Calculated properties

## rhombohedral O₁₂Sm₆Tc (space group R3̄)
r2SCAN results
CBM effective mass: 6.30 m_0

## K3ScGe2O7 (space group P63/mmc)
r2SCAN results
CBM effective mass: 0.56 m_0

## triclinic I₆In₂TiTl (space group P1)
r2SCAN+U+rVV10 results
CBM effective mass: 3.20 m_0

## monoclinic CCl₃Th₂ (space group C2/m)
r2SCAN+rVV10 results
CBM effective mass: 4.30 m_0